crystal  space group  system  functional  remark  result  lab value
Rb₂PdF₅  P4/mmm, #123  ε_biax = -1.2% in the (100) plane  r2SCAN meta-GGA  -  unit-cell edge length c 4.170 Å; density ρ 4.079 g/cm³; average distance from each atom to its closest neighbor 2.233 Å; minimum first-shell distance around Rb 2.978 Å; maximum first-shell Rb–neighbour separation r_max 3.042 Å; ε_zz (z normal to the (100) plane) 0.613 %  -
MgCdZn₂S₄  R3m, #160  -2.4% [112̄0] uniaxial strain  r2SCAN meta-GGA  -  unit-cell edge length c 39.06 Å; density ρ 3.813 g/cm³; average distance from each atom to its closest neighbor 2.368 Å; minimum first-shell distance around Cd 2.485 Å; maximum first-shell Cd–neighbour separation r_max 2.532 Å; mean lateral strain ε_lat 0.743 %  -
MgHfN2  I41/amd  +3.6% uniaxial strain along [100]  r2SCAN meta-GGA  -  unit-cell edge length c 9.023 Å; density ρ 8.508 g/cm³; average distance from each atom to its closest neighbor 2.175 Å; minimum first-shell distance around Hf 2.165 Å; maximum first-shell Hf–neighbour separation r_max 2.283 Å; mean lateral strain ε_lat -0.871 %  -
RbCdCl₃  P6₃/mmc, #194  ε_biax = +1.5% in the (101̄0) plane  HSE06 hybrid DFT  -  unit-cell edge length c 6.660 Å; density ρ 3.272 g/cm³; average distance from each atom to its closest neighbor 2.840 Å; minimum first-shell distance around Cl 2.638 Å; maximum first-shell Cl–neighbour separation r_max 2.648 Å; ε_zz (z normal to the (101̄0) plane) -0.905 %  -
Rb₂ZrCl₆  R3̄, #148  ε_biax = +1.2% in the (112̄0) plane  r²SCAN+D3(BJ)  -  unit-cell edge length c 17.68 Å; density ρ 3.021 g/cm³; average distance from each atom to its closest neighbor 2.708 Å; minimum first-shell distance around Zr 2.469 Å; maximum first-shell Zr–neighbour separation r_max 2.473 Å; ε_zz (z normal to the (112̄0) plane) -0.730 %  unstrained Rb2ZrCl6 (Fm-3m): density = 2.94 g/cm³ (298 K)
Ir5Al4Ge  P4/mmm  -  DFT (PBEsol)  doubtful: the k-mesh, or the interpolation on it, may be too coarse  unit-cell edge length c 15.80 Å  -
Li₃PO₄  P3̄m1, #164  -  r²SCAN+D3(BJ)  doubtful: two programs disagree under rVV10  unit-cell edge length c 4.931 Å  -
LuMo5  P4/mmm  +0.5% uniaxial strain along [100]  r2SCAN meta-GGA  -  unit-cell edge length c 10.05 Å; density ρ 10.66 g/cm³; average distance from each atom to its closest neighbor 2.749 Å; minimum first-shell distance around Mo 2.686 Å; maximum first-shell Mo–neighbour separation r_max 3.196 Å; mean lateral strain ε_lat -0.132 %  -
La₃Zn₂Ga  P4/mmm, #123  ε_biax = +1.5% in the (100) plane  r2SCAN meta-GGA  -  unit-cell edge length c 11.61 Å; density ρ 6.335 g/cm³; average distance from each atom to its closest neighbor 3.255 Å; minimum first-shell distance around La 3.240 Å; maximum first-shell La–neighbour separation r_max 3.310 Å; ε_zz (z normal to the (100) plane) -1.673 %  -
Hg₃SeTe₂  I4̄m2, #119  -2.25% [100] uniaxial strain  r2SCAN meta-GGA  -  unit-cell edge length c 19.49 Å; density ρ 7.789 g/cm³; average distance from each atom to its closest neighbor 2.766 Å; minimum first-shell distance around Te 2.824 Å; maximum first-shell Te–neighbour separation r_max 2.828 Å; mean lateral strain ε_lat 0.810 %  -
corundum V2O3  R-3c  -2% biaxial strain in the (10-10) plane  DFT (PBEsol)  -  unit-cell edge length c 13.94 Å; density ρ 5.410 g/cm³; average distance from each atom to its closest neighbor 1.928 Å; minimum first-shell distance around O 1.926 Å; maximum first-shell O–neighbour separation r_max 2.009 Å; ε_zz (z normal to the (101̄0) plane) 2.324 %  unstrained V2O3 (corundum, R-3c): c = 14.002 Å (298 K); unstrained V2O3 (rhombohedral, R-3c): density = 4.82 g/cm³
LaGe₂  R3̄m, #166  -  r2SCAN meta-GGA  doubtful: two programs disagree under PBEsol  unit-cell edge length c 16.50 Å  -
BeLiVO₄  I4̄, #82  ε_biax = +0.75% in the (100) plane  r2SCAN meta-GGA  -  unit-cell edge length c 7.687 Å; density ρ 2.796 g/cm³; average distance from each atom to its closest neighbor 1.699 Å; minimum first-shell distance around Li 2.042 Å; maximum first-shell Li–neighbour separation r_max 2.046 Å; ε_zz (z normal to the (100) plane) -0.525 %  -
HgGaSe  P6̄m2, #187  -  r2SCAN meta-GGA  doubtful  unit-cell edge length c 13.94 Å  -
NOClF4  I4cm  -  r²SCAN+D3(BJ)  doubtful  unit-cell edge length c 10.74 Å  -
Ta₂GaC MAX phase  -  -1.2% [11̄00] uniaxial strain  r2SCAN meta-GGA  -  unit-cell edge length c 13.61 Å; density ρ 13.07 g/cm³; average distance from each atom to its closest neighbor 2.326 Å; minimum first-shell distance around Ta 2.167 Å; maximum first-shell Ta–neighbour separation r_max 2.177 Å; mean lateral strain ε_lat 0.356 %  unstrained Ta2GaC (MAX phase, P63/mmc): a = 3.1, c = 13.57 Å; unstrained Ta2GaC (P63/mmc): density = 13.05 g/cm³ (theoretical density from lattice parameters)
MgMnNi₄Au₂N₂  I4/mmm, #139  ε_biax = -1% in the (100) plane  r2SCAN meta-GGA  not the ground state  unit-cell edge length c 7.954 Å; density ρ 10.51 g/cm³; average distance from each atom to its closest neighbor 2.078 Å; minimum first-shell distance around N 1.898 Å; maximum first-shell N–neighbour separation r_max 2.079 Å; ε_zz (z normal to the (100) plane) 0.935 %  -
Mg3Hf3NiPd5  Cmm2  at 16 GPa  r2SCAN meta-GGA  doubtful: two programs disagree under PBEsol  unit-cell edge length c 6.423 Å  -
α-Ga₂O₃  R3̄c, #167  ε_biax = -3.6% in the (101̄0) plane  r2SCAN meta-GGA  -  unit-cell edge length c 12.96 Å; density ρ 6.729 g/cm³; average distance from each atom to its closest neighbor 1.882 Å; minimum first-shell distance around O 1.871 Å; maximum first-shell O–neighbour separation r_max 2.114 Å; ε_zz (z normal to the (101̄0) plane) 3.268 %  unstrained Ga2O3 (corundum, R-3c): a = 4.982, c = 13.439 Å; unstrained Ga2O3 (α, R-3c): density = 6480 kg/m³, or 6.48 g/cm³
InGaPAs  P3m1  -1.6% biaxial strain in the (10-10) plane  r2SCAN meta-GGA  -  unit-cell edge length c 19.90 Å; density ρ 5.078 g/cm³; average distance from each atom to its closest neighbor 2.447 Å; minimum first-shell distance around P 2.347 Å; maximum first-shell P–neighbour separation r_max 2.538 Å; ε_zz (z normal to the (101̄0) plane) 1.072 %  -
Ga₂S₂Te  I4₁md, #109  -3% [100] uniaxial strain  r2SCAN meta-GGA  -  unit-cell edge length c 10.30 Å; density ρ 4.301 g/cm³; average distance from each atom to its closest neighbor 2.346 Å; minimum first-shell distance around Te 2.543 Å; maximum first-shell Te–neighbour separation r_max 2.563 Å; mean lateral strain ε_lat 0.568 %  -
macedonite (PbTiO₃)  -  -  r2SCAN meta-GGA  doubtful: two programs disagree under PBEsol  unit-cell edge length c 4.356 Å  a = 3.899, c = 4.153 Å (tetragonal perovskite)
CaPbTi₂O₆  Pmm2, #25  -  HSE06 hybrid DFT  doubtful: two programs disagree under PBEsol  unit-cell edge length c 4.676 Å  -
Na2AgTlBr3Cl3  P1  -  r2SCAN meta-GGA  doubtful: a label or description may not fit the structure that was computed  unit-cell edge length c 7.481 Å  -